Simulation summary

mBJ run on Ge₂N₂O (space group Cmc2₁) finished: calculated electronic band gap = 4.33 eV
HSE06@PBE run on CdZn₂S₃ (space group P3m1), uniaxial [11̄00] strain of -3.6%, laterally clamped finished: calculated electronic band gap = 2.41 eV
DFT (PBEsol) run on AuTe₂Cl (space group Cmcm), under 1 GPa pressure finished: calculated electronic band gap = 0.00 eV
PW91 run on Pb₂CdSeTe₂ (space group I4mm) finished: calculated electronic band gap = 0.00 eV